First-principles data

ZrTiAg (Cm, no. 8) by DFT (PBEsol) -> electronic DOS in a window of about ±0.4 eV centered on the Fermi energy 0.861 states/eV per atom
ZrTi₂Fe₃ (P4/mmm, no. 123), neutral Ti vacancy (V_Ti), 54-atom cell by r2SCAN meta-GGA (remark: doubtful) -> electronic DOS in a window of about ±0.4 eV centered on the Fermi energy 0.337 states/eV per atom